Relaxed structures from a DFT study of Ga on Sb's site in GaSb (F-43m)

They can include metastable forms, forms that only their symmetry keeps from distorting, and reference structures, such as a clean host or a free molecule. Many lattices were held, and may come from another functional. Learned potentials proposed many of the starting structures, and made any amorphous part.

A supercell with the defect (109 Ga and 107 Sb atoms, charge -2), relaxed in r2SCAN:
216
Lattice="0.0002 0 -18.3959 18.3976 0 -0.0002 0 -18.3979 0" pbc="T T T"
Ga 6.099 -18.393 -18.393
Ga 3.071 -15.364 -18.392
Ga 18.393 -6.099 -18.393
Ga 15.364 -3.07 -18.392
Sb 1.503 -16.885 -16.886
Sb 7.66 -16.868 -16.869
Sb 13.807 -16.866 -16.865
Sb 4.595 -13.802 -16.868
Sb 10.733 -13.799 -16.864
Sb 16.866 -13.806 -16.865
Sb 1.532 -10.731 -16.867
Sb 7.663 -10.729 -16.865
Sb 13.799 -10.733 -16.864
Sb 4.595 -7.654 -16.868
Sb 10.729 -7.663 -16.865
Sb 16.868 -7.66 -16.869
Sb 1.559 -4.571 -16.892
Sb 7.654 -4.595 -16.868
Sb 13.803 -4.595 -16.869
Sb 4.571 -1.558 -16.892
Sb 10.731 -1.532 -16.868
Sb 16.885 -1.503 -16.887
Ga 3.07 -18.392 -15.363
Ga 18.393 -3.069 -15.363
Ga 9.197 -18.396 -15.333
Ga 0.02 -15.342 -15.339
Ga 6.131 -15.333 -15.332
Ga 12.271 -15.337 -15.335
Ga 3.068 -12.267 -15.333
Ga 9.198 -12.265 -15.333
Ga 15.338 -12.271 -15.336
Ga -0.001 -9.196 -15.333
Ga 6.125 -9.191 -15.338
Ga 12.265 -9.198 -15.333
Ga 3.044 -6.118 -15.344
Ga 9.191 -6.125 -15.338
Ga 15.333 -6.131 -15.333
Ga 12.267 -3.067 -15.334
Ga 6.118 -3.043 -15.345
Ga 15.342 -0.019 -15.339
Sb 4.594 -16.868 -13.803
Sb 10.733 -16.864 -13.798
Sb 16.866 -16.866 -13.805
Sb 1.533 -13.796 -13.796
Sb 7.664 -13.798 -13.798
Sb 13.801 -13.801 -13.799
Sb 4.598 -10.729 -13.8
Sb 10.731 -10.731 -13.798
Sb 16.865 -10.733 -13.799
Sb 1.532 -7.665 -13.798
Sb 7.661 -7.661 -13.801
Sb 13.798 -7.665 -13.799
Sb 4.595 -4.595 -13.809
Sb 10.729 -4.598 -13.8
Sb 16.868 -4.595 -13.803
Sb 1.532 -1.531 -13.819
Sb 7.665 -1.532 -13.799
Sb 13.796 -1.532 -13.796
Ga 3.068 -15.334 -12.266
Ga 9.198 -15.333 -12.265
Ga 15.338 -15.338 -12.268
Ga 0.002 -12.266 -12.263
Ga 6.13 -12.265 -12.265
Ga 12.267 -12.267 -12.266
Ga 3.062 -9.197 -12.266
Ga 9.196 -9.196 -12.267
Ga 15.333 -9.199 -12.265
Ga 6.125 -6.125 -12.271
Ga 12.265 -6.13 -12.266
Ga 18.396 -6.13 -12.267
Ga 3.06 -3.06 -12.276
Ga 9.197 -3.062 -12.266
Ga 15.334 -3.068 -12.266
Ga 0.006 -0.006 -12.274
Ga 6.13 0.002 -12.266
Ga 12.266 -0.002 -12.263
Sb 1.533 -16.868 -10.731
Sb 7.664 -16.864 -10.73
Sb 13.801 -16.866 -10.731
Sb 4.599 -13.799 -10.73
Sb 10.732 -13.799 -10.731
Sb 16.866 -13.801 -10.731
Sb 1.533 -10.732 -10.732
Sb 7.665 -10.731 -10.732
Sb 13.799 -10.733 -10.731
Sb 4.598 -7.663 -10.734
Sb 10.731 -7.664 -10.732
Sb 16.864 -7.665 -10.731
Sb 1.532 -4.595 -10.733
Sb 7.663 -4.598 -10.735
Sb 13.799 -4.599 -10.73
Sb 4.595 -1.532 -10.732
Sb 10.731 -1.533 -10.732
Sb 16.868 -1.533 -10.732
Ga 0 -15.337 -9.193
Ga 6.127 -15.337 -9.192
Ga 12.268 -15.334 -9.196
Ga 3.063 -12.266 -9.197
Ga 9.197 -12.267 -9.196
Ga 15.334 -12.268 -9.196
Ga 0.002 -9.2 -9.198
Ga 6.13 -9.198 -9.198
Ga 12.267 -9.198 -9.196
Ga 3.067 -6.129 -9.197
Ga 9.198 -6.13 -9.198
Ga 15.337 -6.128 -9.193
Ga 0.005 -3.062 -9.187
Ga 6.129 -3.067 -9.197
Ga 12.266 -3.063 -9.197
Ga 3.061 -0.006 -9.187
Ga 9.2 -0.002 -9.197
Ga 15.337 0 -9.193
Sb 4.598 -16.866 -7.657
Sb 10.732 -16.866 -7.663
Sb 16.872 -16.872 -7.657
Sb 1.534 -13.799 -7.665
Sb 7.664 -13.8 -7.663
Sb 13.801 -13.801 -7.662
Sb 4.599 -10.733 -7.664
Sb 10.732 -10.733 -7.664
Sb 16.866 -10.732 -7.663
Sb 1.533 -7.667 -7.668
Sb 7.664 -7.664 -7.665
Sb 13.8 -7.664 -7.663
Sb 4.595 -4.595 -7.661
Sb 10.733 -4.599 -7.665
Sb 16.866 -4.599 -7.658
Sb 7.667 -1.532 -7.668
Sb 13.798 -1.534 -7.665
Sb 1.533 -1.534 -7.646
Ga 3.047 -15.345 -6.119
Ga 9.195 -15.338 -6.126
Ga 15.337 -15.337 -6.127
Ga 0 -12.271 -6.127
Ga 6.127 -12.271 -6.126
Ga 12.268 -12.268 -6.129
Ga 3.068 -9.197 -6.129
Ga 9.198 -9.198 -6.131
Ga 15.338 -9.195 -6.126
Ga 0.02 -6.124 -6.122
Ga 6.13 -6.131 -6.13
Ga 12.271 -6.127 -6.126
Ga 3.07 -3.071 -6.1
Ga 9.197 -3.068 -6.129
Ga 15.344 -3.047 -6.119
Ga 0 0 -6.094
Ga 6.123 -0.02 -6.122
Ga 12.27 0 -6.127
Sb 1.567 -16.893 -4.572
Sb 7.657 -16.866 -4.598
Sb 13.807 -16.873 -4.591
Sb 4.597 -13.806 -4.598
Sb 10.732 -13.801 -4.598
Sb 16.872 -13.807 -4.592
Sb 1.533 -10.732 -4.596
Sb 7.664 -10.733 -4.599
Sb 13.801 -10.732 -4.598
Sb 4.594 -7.66 -4.596
Sb 10.733 -7.664 -4.599
Sb 16.866 -7.658 -4.597
Sb 1.503 -4.576 -4.579
Sb 7.66 -4.595 -4.596
Sb 13.806 -4.598 -4.597
Sb 16.892 -1.567 -4.572
Sb 4.575 -1.503 -4.579
Sb 10.732 -1.533 -4.596
Ga 0 -15.37 -3.066
Ga 12.27 -15.337 -3.066
Ga 3.062 -12.276 -3.061
Ga 9.2 -12.266 -3.064
Ga 15.337 -12.27 -3.066
Ga 0.006 -9.189 -3.06
Ga 6.13 -9.196 -3.068
Ga 12.266 -9.2 -3.064
Ga 3.069 -6.099 -3.071
Ga 9.196 -6.13 -3.068
Ga 6.099 -3.069 -3.072
Ga 12.276 -3.062 -3.061
Ga 9.189 -0.005 -3.06
Ga 15.37 0 -3.066
Ga 6.123 -15.342 -3.046
Ga 15.341 -6.124 -3.046
Ga 0.135 -2.942 -2.931
Ga 2.941 -0.136 -2.931
Sb 4.576 -16.885 -1.563
Sb 16.885 -4.576 -1.563
Sb 10.732 -16.868 -1.533
Sb 16.892 -16.893 -1.499
Sb 1.533 -13.818 -1.533
Sb 7.667 -13.796 -1.534
Sb 13.798 -13.799 -1.532
Sb 4.595 -10.73 -1.535
Sb 10.731 -10.732 -1.533
Sb 16.868 -10.732 -1.533
Sb 7.664 -7.664 -1.534
Sb 13.795 -7.667 -1.534
Sb 1.531 -7.644 -1.535
Sb 4.571 -4.571 -1.508
Sb 10.731 -4.595 -1.534
Ga 1.527 -1.527 -1.539
Sb 7.643 -1.531 -1.535
Sb 13.817 -1.533 -1.533
Ga 2.93 -2.93 -0.136
Ga 0.136 -0.136 -0.125
Ga 9.197 -15.334 0.001
Ga 15.345 -15.345 -0.019
Ga 0.006 -12.277 -0.005
Ga 6.129 -12.266 0.001
Ga 12.266 -12.266 -0.003
Ga 3.06 -9.187 -0.007
Ga 9.197 -9.197 -0.004
Ga 15.334 -9.198 0.001
Ga 6.118 -6.118 -0.023
Ga 12.266 -6.129 0.001
Ga 9.187 -3.06 -0.007
Ga 12.276 -0.005 -0.005
